Calculated properties

According to DFT-LDA, orthorhombic Sr₂Cu₃O₅ [#71] has a ΔE_f of -1.9 eV/atom. According to HSE06 hybrid DFT, monoclinic CaYO₂Cl [#12] has a ΔE_f of -3.2 eV/atom. At the DFT-LDA level, rhombohedral Ti₇C₃N₄ [#166] (remark: doubtful: it includes the strain energy of another functional's geometry) shows a ΔE_f of -1.7 eV/atom. According to r2SCAN+D3(BJ)-ATM, tetragonal ScNb₂Si₂ [#127] has a ΔE_f of -0.8 eV/atom. According to r2SCAN-L, trigonal MnCo₂Fe₃ [#164] (remark: doubtful: it includes the strain energy of another functional's geometry) has a ΔE_f of 0.0 eV/atom. According to r2SCAN meta-GGA, Nb4Pd3PtGe4 [Pm] has a ΔE_f of -0.5 eV/atom. According to LAK, cubic Cd₃SnTe₄ [#221] has a ΔE_f of -0.3 eV/atom. According to r2SCAN meta-GGA, orthorhombic Sr₂Cu [#62] has a ΔE_f of 0.0 eV/atom. At the r2SCAN+rVV10 level, cubic MgTiAuAg [#216] shows a ΔE_f of -0.3 eV/atom. According to DFT (PBEsol), tetragonal NaAlPo₂ [#140] has a ΔE_f of -0.4 eV/atom. According to r2SCAN meta-GGA, rhombohedral Zr₃O [#167] has a ΔE_f of -1.5 eV/atom. According to DFT (PBEsol), La2Al4SnSi3 [Amm2] has a ΔE_f of -0.4 eV/atom. At the WC level, monoclinic Sr₄Al₃In [#6] shows a ΔE_f of -0.2 eV/atom. According to rVV10, rhombohedral Zr₃TaSe₈ [#166] has a ΔE_f of -1.1 eV/atom. At the r2SCAN meta-GGA level, tetragonal Zr₂PdAl₂ [#127] shows a ΔE_f of -0.7 eV/atom. According to r2SCAN+D3(BJ)-ATM, tetragonal Zn₄CdIn₃Ga₄ [#107] has a ΔE_f of 0.1 eV/atom. According to r2SCAN meta-GGA, a two-dimensional (2D) nanosheet of tetragonal PbZnO₂ [#99] (1 layer thick) (remark: doubtful: it includes the strain energy of another functional's geometry) has a ΔE_f of -1.3 eV/atom. According to DFT-LDA, monoclinic VSnS₄ [#13] (remark: doubtful: it includes the strain energy of another functional's geometry) has a ΔE_f of -0.7 eV/atom. According to MS1, tetragonal BaLaAu₄ [#119] (remark: doubtful: it includes the strain energy of another functional's geometry) has a ΔE_f of -0.8 eV/atom. According to DFT (PBEsol), monoclinic Y₃Se₂S₂ [#12] has a ΔE_f of -2.1 eV/atom. At the DFT (PBEsol) level, Sc2Au6In [C2/m] shows a ΔE_f of -0.6 eV/atom. At the r2SCAN+SOC level, orthorhombic Mg₂La₃Au₃Sn [#38] (remark: doubtful: it includes the strain energy of another functional's geometry) shows a ΔE_f of -0.8 eV/atom. At the rMS-RPBEl level, rhombohedral Zr₈C₅N₃ [#166] shows a ΔE_f of -1.3 eV/atom. At the DFT (PBEsol) level, Pd7InGe2 [I4/mmm] shows a ΔE_f of -0.5 eV/atom.